With transition-state theory on HSE06-D3(BJ)//r²SCAN+rVV10, we obtain for the reaction Si2H6(g) → SiH3* + SiH3* (dissociative adsorption; the two halves go to facing atoms of two dimer rows) at whichever two nearby dimer atoms give the lowest path (bare Si and bare Si) on clean Si(001)-2×1, calculated in a cell of four dimers (1.18 nm² cell) (remark: r2SCAN+rVV10 missed its lab check on barriers; a spin crossing wasn't calculated; a state with two lone dangling bonds may have a lower, spin-polarized form) a log10 k (s⁻¹) for barrier crossing from the adsorbed state, 800 °C of 10.4 and a log10 k (s⁻¹) for barrier crossing from the adsorbed state, 1000 °C of 10.8.
With transition-state theory on ωB97M-V//r²SCAN+rVV10, we obtain for the reaction O-AlMe(OiPr)* + H2O + H2O → O-Al(OH)(OiPr)* + CH4 + H2O (co-reactant's ligand exchange; following O-H* + AlMe2(OiPr) → O-AlMe(OiPr)* + CH4; the grafted Al is bonded to one O and one OH of the surface) on SiO₂(101) surface (α-cristobalite) bearing 4.9 OH/nm² as single silanols (periodic surface cell, 1.63 nm²) (remark: r2SCAN+rVV10 missed its lab check on barriers) a log10 k (s⁻¹) for barrier crossing from the adsorbed state, 100 °C of -3.8, a log10 k (s⁻¹) for barrier crossing from the adsorbed state, 200 °C of -0.4, a log10 k (s⁻¹) for barrier crossing from the adsorbed state, 300 °C of 1.8 and a log10 k (s⁻¹) for barrier crossing from the adsorbed state, 400 °C of 3.3.